Ca₂Ge₃O₈ [C2/m]; LDA (remark: doubtful); hole mass (harmonic mean over directions) 2.371 m_e
NaMgCuF6 [P312]; PBEsol (remark: doubtful); hole mass (harmonic mean over directions) 6.935 m_e
Ga3Al2NP4 [Cm]; PBEsol; hole mass (harmonic mean over directions) 0.261 m_e; shear modulus (Hill average) 54.09 GPa; Young's modulus (Hill average) 136.5 GPa; Poisson's ratio (Hill average) 0.262; Vickers hardness (empirical estimate) 8.167 GPa
La₃ScLu₄S₁₂ [Pm]; PBEsol; hole mass (harmonic mean over directions) 0.521 m_e; energy of mixing from LaLuS3 and ScLuS3 in the Pnma structure 10.35 meV/atom
MgPSe₃ [R3̄]; r2SCAN+D3(BJ) (remark: doubtful: differences from other cells or methods may come from unequal k-meshes, smearings or other settings); hole mass (harmonic mean over directions) 0.858 m_e
Hf₂ZrS₃Se₃ [P31m], ultrathin sheet, 3-layer slab; r²SCAN; hole mass (harmonic mean over directions) 0.231 m_e
AsP₅ [Cm]; rev-vdW-DF2 (remark: doubtful: the gap is so narrow that the bands may be inverted); hole mass (harmonic mean over directions) 0.425 m_e
CsTl4I5 [Immm]; r²SCAN (remark: doubtful); hole mass (harmonic mean over directions) 0.762 m_e
RhTeBr [P21/m], sheet, 1 layer; r2SCAN+D3(BJ); hole mass (harmonic mean over directions) 0.918 m_e
Sr₂ZrSnO₆ [P2₁/c]; r²SCAN (remark: doubtful); hole mass (harmonic mean over directions) 2.454 m_e
Sb2SSeI2 [Pm], sheet, 1 layer; r2SCAN+D3(BJ); hole mass (harmonic mean over directions) 0.874 m_e
RuOsTe4 [P2/m]; LDA; hole mass (harmonic mean over directions) 0.424 m_e